DFT results

We ran r²SCAN on interstitial O at the (110) twin boundary in NiSi with the MnP structure (lowest-energy site, one solute atom per 0.68 nm²) and found that its closest O-Si separation at the solute atom is 1.76 Å, its Bader charge of the O solute is -1.77 e and its Voronoi volume of the O solute is 10.6 Å³.